Simulation summary

RbTaP2O8 (space group C2/m), S substituting for O (site 2 of 3), 1 in 24 / DD-r2SCANH / calculated widest DOS gap near the Fermi level E<sub>F</sub> 5.568 eV / calculated gap between the highest occupied and lowest unoccupied levels 5.568 eV
orthorhombic Al<sub>6</sub>Cu<sub>2</sub>Ni<sub>3</sub>Co (space group Amm2, #38), neutral Ni-site vacancy (site 3 of 3), 24-atom cell, chemical potentials of the pure elements / TM (remark: doubtful: it includes the strain energy of another functional's geometry) / defect formation enthalpy ΔH<sub>f</sub> 1.4 eV
monoclinic Al<sub>3</sub>GaIn<sub>2</sub>N<sub>6</sub> (space group Pm, #6), neutral N interstitial, 24-atom cell, chemical potentials of the pure elements / r2SCAN+D4 / defect formation enthalpy ΔH<sub>f</sub> 3.6 eV
tetragonal Pd<sub>6</sub>ZrLa (space group P4/mmm, #123), neutral Zr-site vacancy, 32-atom simulation cell / r²SCAN (remark: doubtful) / DOS within ~0.4 eV of E<sub>F</sub> 0.406 states/eV per atom
orthorhombic NiTiSi / r²SCAN / DOS within ~0.4 eV of E<sub>F</sub> 0.475 states/eV per atom
AgCuAl4 (space group P3m1), (11-20) surface, 4.2 Å film / HISS (remark: doubtful: the cells may differ in a second way, such as a distortion that only some of them made, so their differences needn't come from the stated change) / WF 4.2 eV
monoclinic W<sub>2</sub>Ta<sub>3</sub>Hf<sub>3</sub>C<sub>8</sub> (space group P2/m, #10) / HISS+SOC / DOS within ~0.4 eV of E<sub>F</sub> 0.224 states/eV per atom
orthorhombic RhIr<sub>2</sub>Cr (space group Ama2, #40) / TM / DOS within ~0.4 eV of E<sub>F</sub> 0.875 states/eV per atom / spin polarisation of the electronic states near the Fermi level 36.43 % / highest spin moment of any atom 1.412 μ_B
NbRu3Si2 (space group P4/mmm), Ta substituting for Nb, 1 in 4 / GGA-PBEsol / ΔE<sub>sub</sub> -0.1 eV
monoclinic Ba<sub>2</sub>Si<sub>3</sub>O<sub>8</sub>(001) slab (space group P2<sub>1</sub>/c, #14), 13.9 Å thick layer / PBEsol+D3(BJ) / electron affinity (EA) 2.1 eV
monoclinic ZnSn<sub>2</sub>MgO<sub>4</sub> (space group Pm, #6) / HSE06+D3(BJ) / calculated widest DOS gap near the Fermi level E<sub>F</sub> 2.282 eV / calculated gap between the highest occupied and lowest unoccupied levels 2.282 eV
hexagonal FeTaB(10-10) slab (space group P-62m, #189), 5.1 Å thick layer / PET-OMat-S (machine-learned potential) / surface energy σ 3.5 J m⁻²
orthorhombic Ba<sub>2</sub>SeTe(001) slab (space group Pmmn, #59), 9.6 Å thick layer / GGA-PBEsol / surface energy σ 0.5 J m⁻²
orthorhombic Al<sub>4</sub>In<sub>3</sub>CdSc<sub>4</sub>Ag<sub>4</sub> (space group Immm, #71) / r²SCAN / V/N 19 Å³/atom
H<sub>2</sub>P<sub>2</sub>ZrO<sub>6</sub>, F atom occupying an O lattice site in a sheet, substitution level 1/18 / r²SCAN (remark: doubtful) / electron affinity (EA) 1.6 eV
monoclinic MoVAs<sub>4</sub> (space group Cm, #8), Sn atom occupying an As lattice site (next to 3 As, 2 Mo and 1 V), substitution level 1/24 / optPBE-vdW / DOS within ~0.4 eV of E<sub>F</sub> 0.479 states/eV per atom
V<sub>3</sub>S<sub>2</sub>, two-dimensional (2D) nanosheet / MS-PBEl / WF 4.2 eV
tetragonal V<sub>3</sub>Ti(101) slab (space group P4/nmm, #129), 8.7 Å thick layer / HSE03 (remark: doubtful: it includes the strain energy of another functional's geometry) / surface energy σ 2.4 J m⁻²
Cd2SeTe (space group P4/nmm), (100) surface, 6.2 Å film / r²SCAN / average nearest-neighbor distance 2.732 angstrom / distance between the top and bottom atomic planes of the slab 4.421 angstrom / shortest interatomic contact 2.606 angstrom
trigonal Li<sub>2</sub>TeCl<sub>6</sub> (space group P-31m, #162), two-dimensional (2D) nanosheet, thickness of 3 layers / r2SCAN+D3(BJ)-ATM / electron affinity (EA) 4.4 eV
orthorhombic SnCa<sub>2</sub>O<sub>4</sub> (space group Pbam, #55), As atom occupying an O lattice site (4-fold site), substitution level 1/16 / MACE-MPA-0 (machine-learned potential) / ΔE<sub>sub</sub> 6.0 eV
rhombohedral Co<sub>2</sub>Fe<sub>2</sub>Mn<sub>3</sub>(11-20) slab (space group R3m, #160), 3.6 Å thick layer / MEAM (force field) / surface energy σ 1.9 J m⁻²
Ti3IrCo2 (space group P-3m1), (10-10) surface, 11.0 Å film / r²SCAN (remark: doubtful) / WF 3.9 eV
rhombohedral AgPt<sub>2</sub>B(11-20) slab (space group R3m, #160), 6.0 Å thick layer / GGA-PBEsol / calculated energy gap 0.0 eV